Calculated properties

With HSE06, we obtain for SnPb2Mg2S5 (space group R3m, no. 160) (P = 1 GPa) a calculated smallest direct gap of 1.196 eV.

With HSE12s, we obtain for SnCu2Te3 (space group Imm2, no. 44) (under biaxial strain of +0.8% in the (001) plane) (remark: doubtful) a calculated smallest direct gap of 0.383 eV.

With HSE06, we obtain for LiH (space group R3m, no. 160) (under biaxial strain of -3% in the (0001) plane) a calculated smallest direct gap of 4.279 eV, an energy relative to the unstrained cell of 5.444 meV/atom and a mean in-plane stress, positive in tension of -3.833 GPa.

Calculations on Mo3WSe4Te4 (space group P3m1, no. 156) ([1-100]–[11-20] shear strain: +2.25%) with HSE06+D3(BJ) yield a calculated smallest direct gap of 0.789 eV.

With HSEsol+SOC, we obtain for Ge3Si2 (space group R-3m) a calculated smallest direct gap of 1.330 eV.

Calculations on SrGeS2 (space group R-3m, no. 166) with HSE06 yield a calculated smallest direct gap of 2.353 eV.

With evGW@r2SCAN, we obtain for BaGeAs2O8 (space group C2/m, no. 12) a calculated smallest direct gap of 6.862 eV.

With r2SCAN+SOC, we obtain for BAl4As4Sb (space group I-4m2, no. 119) a calculated smallest direct gap of 0.487 eV.

With HSE06, we obtain for MoV2O8 (space group Cmm2, no. 35) (remark: doubtful: it relaxed to a cell whose proportions differ from the given one's by over 8%) a calculated smallest direct gap of 3.094 eV.

With r2SCANh, we obtain for LiNbO3-type ZnGeO3 a calculated smallest direct gap of 3.474 eV.

Calculations on LaRb3I6 (space group C2/m, no. 12) with PBEsol yield a calculated smallest direct gap of 3.343 eV.

With rev-vdW-DF2, we obtain for AlSBr (space group C2/m) a calculated smallest direct gap of 3.125 eV.